Simulation summary

The complex formed by Si incorporated on the Al sublattice and a H interstitial (Si_Al–H_i) in zinc-blende AlAs in F-43m, No. 216 (most stable configuration of each charge state) was studied in DD-r2SCAN (remark: the pair may not be bound; not checked against measurements), where its (+2/0) CTL above the VBM equals 0.60 eV, its pressure coefficient of the (+2/0) charge transition level with respect to the valence band edge equals -28 meV/GPa and its ∂(E_CBM − ε(+2/0))/∂P equals 9 meV/GPa.

the aqueous reaction H3PO4 + SiH(OSiH3)3 → Si(OSiH3)3(OP(O)(OH)2) + H2 (undissociated molecules at 1 mol/L in pure water, no explicit solvent) was studied in ωB97M-V/SMD//B3LYP-D4 (remark: checked against only a few measurements), where its G(products) − G(reactants) at 25 °C equals -78.5 kJ/mol and its electronic reaction energy equals -93.8 kJ/mol.

Within r2SCAN+rVV10//rev-vdW-DF2, C6H6 adsorbed on the Co(0001) surface (remark: the same calculation in rev-vdW-DF2 missed its lab check on binding energies) is found to have a G_ads (harmonic), 10 Pa, 200 °C of -0.47 eV, a G_ads (harmonic), 10 Pa, 300 °C of -0.22 eV and a G_ads (harmonic), 10 Pa, 400 °C of 0.02 eV.

An O atom (bonded to 1 In and 2 Ga; 2.60 Å from the defect) at an O vacancy holding one H (charge -1; as H on metal; the missing O was bonded to 1 In and 2 Ga; nearest metals In at 1.6 Å, Ga at 1.7 Å, Ga at 2.0 Å, Zn at 3.4 Å and In at 3.8 Å) in amorphous 1:2:1 indium-gallium-zinc oxide was studied in r2SCAN (remark: not checked against measurements; a learned potential made the glass; metals trap two of the electrons, and in HSE06 such forms are almost never as stable as charge +1; without the cell's charged background, about 0.2 eV higher per unit of positive charge; with the core hole its sign may differ), where its initial-state O 1s core-level shift (CLS) from the mean O binding energy in the defect-free film equals -0.09 eV and its initial-state O 1s core-level shift (CLS) from the same atom's binding energy in the pristine structure equals -0.29 eV.

Within r2SCAN + a Boltzmann size-effect model, Li2MgIn in Fm-3m, No. 225 ((110) surface orientation, [1-10] transport direction, no grain boundaries, purely diffuse surface scattering) (remark: not checked against measurements; its bulk resistivity comes from a calculation that missed its lab check) is found to have a resistivity at 295 K for a film thickness of 5 nm of 20.1 μΩ·cm, a resistivity at 295 K for a film thickness of 10 nm of 14.8 μΩ·cm and a resistivity at 295 K for a film thickness of 20 nm of 11.8 μΩ·cm.

H2O adsorbed on a full inhibitor layer of acetylacetone (enol) (bound by Hacac + OH* → C5H7O2* + H2O; 2.0 per nm²) on amorphous TiO2 with 4.1 OH per 100 Å² of surface (cell footprint 1.46 nm², gas pressure set to 10 Pa) was studied in transition-state theory on r2SCAN+rVV10 (remark: this method missed its lab check on layers' densities and losses; one patch of a glass that a learned potential made), where its lg θeq for molecular adsorption at 250 °C, with no reactions considered equals -5.4.

near-interface trivalent silicon (two Si back bonds, one O back bond), HfO2/SiO2 bilayer on Si(001) (0.6 Å into the Si from interface 1, the upper (001) face of Si against SiO2, total charge 0, reaction: Si-H → bare Si + H on a nearby anion) was studied in HISS (remark: one path at one site in one model; the same calculation in HSE06 missed its lab check), where its activation barrier in the forward direction equals 3.52 eV.

Within ωB97M-V//ωB97X-D3(BJ), the gas-phase protolysis Ni(tmeda)Cl2 + HCOOH → Ni(tmeda)(HCOO)Cl + HCl (tmeda: tetramethylethylenediamine) (remark: this method missed its lab check on activation energies; the saddle lies below the separated products) is found to have a transition-state enthalpy relative to the separated reactants at 298 K for the triplet pathway of 4.3 kJ/mol.

Within PBE0-D3(BJ)/SMD//B3LYP-D4, the aqueous oxidation of the Si-Si bond of SiH(SiH3)2-SiH3 (a cluster model of silicon) by H2O2 with F⁻ (extra explicit H2O: 3, etchant: 1 M and preassociated, oxidation: multistep) (remark: this method missed its lab check; the change with temperature is unreliable) is found to have a lg(k/s⁻¹) per bond from Eyring theory at 80 °C and c(preassociated etchant) = 1 mol/L of -2.6.

amorphous InGaZnO4 with an O vacancy, quenched at a rate of 270 K/ps (structure 3, 168 atoms per cell) was studied in HSE06 + transition-state theory with r2SCAN prefactors (remark: a learned potential made the glass; not checked against measurements; corrected for the glass's own relaxation), where its log10 of the defect diffusion coefficient in cm²/s at 100 °C, with the Fermi level at the CBM and trapping at charge 0 equals -22.5, its log10 of the defect diffusion coefficient in cm²/s at 200 °C, with the Fermi level at the CBM and trapping at charge 0 equals -17.8, its log10 of the defect diffusion coefficient in cm²/s at 300 °C, with the Fermi level at the CBM and trapping at charge 0 equals -14.8 and its log10 of the defect diffusion coefficient in cm²/s at 400 °C, with the Fermi level at the CBM and trapping at charge 0 equals -12.6.

A regular Si-Si bond with added 2 F (charge 0; 1.3 Å into the Si from the interface; nearest its centre are Si at 1.1 Å, F at 1.2 Å and O at 1.9 Å) in a stack of SiO2/Si(001) system with nitrogen incorporation was studied in PBEsol on HSE06 geometries (remark: atoms' shifts narrowly missed their lab check; one small model of the interface), where its change in initial-state Si 2p binding energy caused by the defect at one atom 3.1 Å from its centre equals -0.04 eV, its change in initial-state Si 2p binding energy caused by the defect at one atom 3.4 Å from its centre equals 0.09 eV, its change in initial-state N 1s binding energy caused by the defect at one atom 3.7 Å from its centre equals -0.01 eV, its initial-state contribution to the defect-induced Si 2p binding-energy shift ΔEB, averaged over 2 atoms 3.8 Å from the defect center (algebraically lower of 2 distinct shifts at that distance) equals 0.01 eV, its defect-induced initial-state Si 2p binding-energy shift for one atom 3.8 Å from the defect center (higher-valued of 2 site types at that distance) equals 0.10 eV and its change in initial-state Si 2p binding energy caused by the defect at one atom 4.2 Å from its centre equals -0.10 eV.

An O interstitial (O_i) in wurtzite GaN (most stable configuration of each charge state) was studied in HSE06 (remark: the same atoms are lower as another defect; not checked against measurements), where its Ω_rel for q = +1 with EF at the valence-band maximum equals 12.4 Å^3, its relaxation volume (charge state +1, electron reservoir at the CBM) equals 18.5 Å^3, its ∂E^f/∂ε_biax, (001) plane, tensile ε > 0, q = +1, EF = VBM equals -270 meV/%, its strain sensitivity of the defect formation energy under [100] uniaxial tensile stress, signed minimum over orientations (q = +1, Fermi level at VBM) equals -116 meV/% and its max ∂E_form/∂ε for [100] uniaxial stress, tension positive, maximum taken over orientations, charge state q = +1, εF = VBM equals -43 meV/%.

An O atom (bonded to 1 In, 1 Ga and 1 Zn; 3.93 Å from the defect) at interstitial H (charge -1; as a hydroxyl; nearest metals Zn at 2.6 Å, Zn at 2.6 Å, Ga at 2.6 Å, Ga at 2.6 Å and In at 2.9 Å) in amorphous 1:1:2 indium-gallium-zinc oxide was studied in r2SCAN (remark: not checked against measurements; a learned potential made the glass; metals trap two of the electrons, and in HSE06 such forms are almost never as stable as charge +1; includes a lasting rearrangement of the glass; without the cell's charged background, about 0.2 eV higher per unit of positive charge; with the core hole its sign may differ), where its initial-state O 1s core-level shift (CLS) from the mean O binding energy in the defect-free film equals -0.29 eV and its initial-state O 1s core-level shift (CLS) from the same atom's binding energy in the pristine structure equals -0.09 eV.

An O atom (bonded to 3 Ga at 1.83 to 1.87 Å) in a-GaZnO (Ga:Zn = 2:1) (melt-quench model no. 2, without defects) was studied in r2SCAN (remark: such values missed their lab check; a learned potential made the glass), where its C_Q (e²qQ/h) of ¹⁷O equals 5.55 MHz and its η (EFG) equals 0.34.

C incorporated on the Zr sublattice (C_Zr) in monoclinic ZrO2 was studied in r2SCAN, where its d_min(C–O), q = 0 equals 1.28 Å, its C dopant offset from the lattice site at q = 0 equals 1.31 Å, its d_min(C–O), q = -1 equals 1.36 Å and its C dopant offset from the lattice site at q = -1 equals 1.05 Å.

cleavage of the RhF(CO)2–CO bond in gas-phase RhF(CO)3 was studied in PBE0-D3(BJ)//ωB97X-D3(BJ) (remark: not checked against measurements), where its bond strength (BDE, 0 K) equals 1.29 eV.